First-principles data

amorphous multicomponent oxide with In, Ga and Zn cations in a mole ratio of 1:3:6, O atom (of a hydroxyl; neighbours Ga at 1.96 Å (which has 5 O), Zn at 2.00 Å (4 O); H at 0.976 Å; 0.98 Å from the defect) at interstitial H (charge +1; as a hydroxyl; nearest metals Ga at 2.4 Å, Zn at 2.6 Å, Zn at 2.6 Å, Ga at 2.8 Å and Zn at 3.1 Å) | HSE06 ΔSCF on r2SCAN geometries (remark: a learned potential made the glass; without the cell's charged background, about 0.2 eV higher per unit of positive charge) | XPS chemical shift ΔEb of the O 1s level relative to its mean in the defect-free film: 1.27 eV
ordered Hf0.5Zr0.5O2 (space group #7), N(O), on the O site with 2 Hf + 2 Zr neighbours at a mean 2.19 Å, net spin 0 μB at charge +7 and 1 μB at charge +6, in a metastable form at charge +6 | hybrid DFT (HSE06) (remark: it has rearranged away from the named sites; one charge is never the lowest (negative U); an unsure charge correction; a lower structure may be missing; from an extrapolated curve; such values missed their lab check) | Franck–Condon shift dFC in charge state +6, from the geometry of charge state +7: 1.02 eV | Huang–Rhys factor in charge state +6, starting from the geometry of charge state +7: 25